W, (001)-cut slab, about 14 Å thick by DFT (PBEsol) -> electronic DOS in a window of about ±0.2 eV centered on the Fermi energy 0.733 states/eV per atom
RhGe (Pnma), (100) surface plane, 11.3 Å film by DFT (PBE) -> electronic DOS in a window of about ±0.2 eV centered on the Fermi energy 0.588 states/eV per atom
hexagonal diamond Sn (P6$_{3}$/mmc) by RPBE (remark: doubtful) -> electronic DOS in a window of about ±0.2 eV centered on the Fermi energy 0.034 states/eV per atom
CuSnO$_{2}$ (P4mm) by DFT (r2SCAN) -> electronic DOS in a window of about ±0.2 eV centered on the Fermi energy 0.268 states/eV per atom, average band velocity magnitude at E$_{F}$ 4.677 10⁵ m/s
LiAuSn2 (P-3m1), (10-10) surface, 14.9 Å film by DFT-LDA (remark: doubtful) -> electronic DOS in a window of about ±0.2 eV centered on the Fermi energy 0.428 states/eV per atom
NiCuAl (I4mm), (110) surface plane, 12.3 Å film by DFT (PBE) -> electronic DOS in a window of about ±0.2 eV centered on the Fermi energy 0.446 states/eV per atom
dhcp Ag, (0001) surface plane, 16.3 Å film by PBE+SOC -> electronic DOS in a window of about ±0.2 eV centered on the Fermi energy 0.290 states/eV per atom
Cd$_{4}$As$_{2}$S (P3m1) by DFT (PBE) -> electronic DOS in a window of about ±0.2 eV centered on the Fermi energy 0.078 states/eV per atom
AuIn4 (Ccce), (110) surface, 8.5 Å film by DFT (PBEsol) (remark: doubtful) -> electronic DOS in a window of about ±0.2 eV centered on the Fermi energy 0.385 states/eV per atom
TiWSi$_{4}$ (F222), (110) surface plane, 6.1 Å film by optB88-vdW -> electronic DOS in a window of about ±0.2 eV centered on the Fermi energy 0.624 states/eV per atom
WSi$_{2}$, (0001)-cut slab, about 9 Å thick, with V for the outermost W by DFT (PBE) -> electronic DOS in a window of about ±0.2 eV centered on the Fermi energy 0.583 states/eV per atom, spin polarization P close to the Fermi level -23.24 %, largest local magnetic moment (spin contribution) 0.760 μ_B
CoNiGeSi (Pmc2$_{1}$), (010) surface plane, 17.5 Å film by DFT (PBEsol) -> electronic DOS in a window of about ±0.2 eV centered on the Fermi energy 0.359 states/eV per atom